DFT results

[r2SCAN meta-GGA] Mo₃RuV₄ (P4/mmm, No. 123): shear modulus = 101 GPa, Young's modulus = 266 GPa, Poisson ratio = 0.32, density = 8.77 g/cm³, hydrostatic bulk modulus = 249 GPa, universal anisotropy index = 0.57
[r2SCAN meta-GGA] AuCa₄N₂Sn (Amm2, No. 38): shear modulus = 31.0 GPa, Young's modulus = 78.4 GPa, Poisson ratio = 0.27, density = 4.99 g/cm³, hydrostatic bulk modulus = 55.0 GPa, universal anisotropy index = 0.49
[r2SCAN meta-GGA] FNbO₃Zn (C2/m, No. 12): shear modulus = 31.6 GPa, Young's modulus = 87.9 GPa, Poisson ratio = 0.39, density = 4.66 g/cm³, hydrostatic bulk modulus = 134 GPa, universal anisotropy index = 3.8
[r2SCAN meta-GGA] Ni₄TiZn (F4̄3m, No. 216): shear modulus = 87.4 GPa, Young's modulus = 228 GPa, Poisson ratio = 0.31, density = 8.13 g/cm³, hydrostatic bulk modulus = 195 GPa, universal anisotropy index = 0.28
[r2SCAN meta-GGA] Al₇Ga₄Sr₃ (C2/m, No. 12): shear modulus = 38.8 GPa, Young's modulus = 94.9 GPa, Poisson ratio = 0.22, density = 4.11 g/cm³, hydrostatic bulk modulus = 57.1 GPa, universal anisotropy index = 0.22
[r2SCAN meta-GGA] TiV5Sn2 (P-4m2): shear modulus = 61.9 GPa, Young's modulus = 158 GPa, Poisson ratio = 0.27, density = 6.90 g/cm³, hydrostatic bulk modulus = 117 GPa, universal anisotropy index = 0.27
[r²SCAN+rVV10] CsCdAuS2 (Cmme): shear modulus = 10.6 GPa, Young's modulus = 28.0 GPa, Poisson ratio = 0.32, density = 6.10 g/cm³, hydrostatic bulk modulus = 25.8 GPa, universal anisotropy index = 1.2
[r2SCAN meta-GGA] MgO₂Zn (Pna2₁, No. 33): shear modulus = 46.0 GPa, Young's modulus = 124 GPa, Poisson ratio = 0.35, density = 4.28 g/cm³, hydrostatic bulk modulus = 136 GPa, universal anisotropy index = 0.02